crystal, case, method, result
4H-SiC, "silicon-site rhenium, 4H polytype, charge +1, spin 1, on the quasi-cubic site of Si, about C3v symmetry, nucleus: C with 3 Si at 1.90 to 1.91 Å and 1 Re at 1.99 Å, 1.99 Å from the atom with the most spin", DFT-HSE06, isotropic HFCC for ¹³C -14.3 MHz; b(¹³C) (where A∥ = a + 2b) -1.00 MHz; integrated spin magnetization in the atom's Voronoi volume 0.050 electrons; l = 0 projected spin population in the atom's PAW sphere -0.004 electrons; local p-channel spin population (PAW-sphere projection) -0.002 electrons
cubic diamond (C), "ruthenium at a substitutional site, charge -1, spin 1/2, about C3v symmetry, nucleus: C with 3 C at 1.49 to 1.51 Å and 1 Ru at 1.83 Å, 1.83 Å from the atom with the most spin, mean of 3 alike", PBEsol on HSE06 geometries, isotropic HFCC for ¹³C 1.28 MHz; b(¹³C) (where A∥ = a + 2b) 2.26 MHz; integrated spin magnetization in the atom's Voronoi volume 0.028 electrons